formula; system; method; remark; C 1s BE (vs. E_vac of the adsorbate-free surface, one-point calibration to experiment) [eV]
hydroxylated bixbyite In2O3(111) substrate with 3.4 × 10¹⁴ bridging OH groups/cm²; "C atom (in C6H18N3Ti; bonded to 3 H and N; one of 6 alike) of the adsorbed product of the step O-H* + Ti(NMe2)4 → O-Ti(NMe2)3* + HNMe2, areal coverage of 0.56 per square nanometer"; PBEsol ΔSCF on r²SCAN+rVV10 geometries; "its lab check passed, but had no case like this; the product may have lower forms"; 289.75